Within r²SCAN, a ZrC contact on BeTe(001) is found to have an interface energy E_int of 0.302 J/m². Within r²SCAN, a Re contact on InAs(110) is found to have an interface energy E_int of 1.40 J/m². an Y contact on BAs(001) was studied in r²SCAN, where its interface energy E_int equals -2.09 J/m². Within r²SCAN, a TiN contact on ZnS(001) is found to have an interface energy E_int of 1.26 J/m². Within r²SCAN, a PtGe contact on Ge(110) is found to have an interface energy E_int of 0.667 J/m². Within r²SCAN, a Hf contact on In2AsP(001) is found to have an interface energy E_int of -1.00 J/m². a Ru2Si contact on InAs(110) was studied in r²SCAN, where its interface energy E_int equals 1.12 J/m². a Rh contact on Ge(110) was studied in r²SCAN, where its interface energy E_int equals -1.39 J/m². an AuGa2 contact on BP(110) was studied in r²SCAN, where its interface energy E_int equals 1.44 J/m². a Dy contact on BP(110) was studied in r²SCAN, where its interface energy E_int equals -1.92 J/m². an Os contact on Ga2AsSb(001) was studied in r²SCAN, where its interface energy E_int equals 1.68 J/m². a Re contact on InGaP2(110) was studied in r²SCAN, where its interface energy E_int equals 1.39 J/m². ScSi on AlSb(001) was studied in r²SCAN, where its interface energy E_int equals 0.206 J/m². Within r²SCAN, Zr on CdSe(10-10) is found to have an interface energy E_int of -1.27 J/m². Within r²SCAN, Ga on SiGe(001) is found to have an interface energy E_int of 0.692 J/m². an Ir2Si contact on Si(100) was studied in r²SCAN, where its interface energy E_int equals 0.0640 J/m². Within r²SCAN, a K contact on In2AsP(110) is found to have an interface energy E_int of -0.455 J/m². Within r²SCAN, a Re contact on BAs(001) is found to have an interface energy E_int of 1.38 J/m². a CaSi contact on SiGe(100) was studied in r²SCAN, where its interface energy E_int equals 0.458 J/m². a CoSi2 contact on Si(110) was studied in r²SCAN, where its interface energy E_int equals 1.08 J/m². Within r²SCAN, Eu on Ge(001) is found to have an interface energy E_int of -1.93 J/m². a La contact on BAs(110) was studied in r²SCAN, where its interface energy E_int equals -2.73 J/m². a Ru2Si contact on ZnS(110) was studied in r²SCAN, where its interface energy E_int equals 1.49 J/m². Y on In2AsP(001) was studied in r²SCAN, where its interface energy E_int equals -3.67 J/m².